Computed values

DFT-r2SCAN run on a-InZnO (In:Zn = 1:3), metal with a share of the trapped electrons at an O vacancy (charge 0) (remark: such values missed their lab check, which had only other elements; a learned potential made the glass; most sites may ionize in a larger cell; some sites include a lasting rearrangement of the glass) finished: size of the quadrupole coupling C_Q of ¹¹⁵In (mean over 14 sites where that is In) = 196 MHz, size of the quadrupole coupling C_Q of ¹¹⁵In (lowest of 14 sites where that is In) = 109 MHz, size of the quadrupole coupling C_Q of ¹¹⁵In (highest of 14 sites where that is In) = 291 MHz, scatter (1σ) of the size of the quadrupole coupling C_Q of ¹¹⁵In (over 14 sites where that is In) = 52 MHz, size of the quadrupole coupling C_Q of ¹¹⁵In (mean over the 10 sites where it's bonded to 4 O) = 192 MHz, size of the quadrupole coupling C_Q of ¹¹⁵In (mean over the 3 sites where it's bonded to 5 O) = 185 MHz
DFT-r2SCAN run on amorphous InGaZnO4 of low density (5.24 g/cm³), nearest metal to an H on metal at interstitial H (charge -1) (remark: such values missed their lab check, which had only other elements; a learned potential made the glass; some sites include a lasting rearrangement of the glass; most sites probably have a lower form) finished: size of the quadrupole coupling C_Q of ¹¹⁵In (mean over 10 sites where that is In) = 294 MHz, size of the quadrupole coupling C_Q of ¹¹⁵In (lowest of 10 sites where that is In) = 199 MHz, size of the quadrupole coupling C_Q of ¹¹⁵In (highest of 10 sites where that is In) = 454 MHz, scatter (1σ) of the size of the quadrupole coupling C_Q of ¹¹⁵In (over 10 sites where that is In) = 90 MHz, size of the quadrupole coupling C_Q of ¹¹⁵In (mean over the 5 sites where it's bonded to 4 O and 1 H) = 325 MHz, size of the quadrupole coupling C_Q of ¹¹⁵In (mean over the 5 sites where it's bonded to 5 O and 1 H) = 262 MHz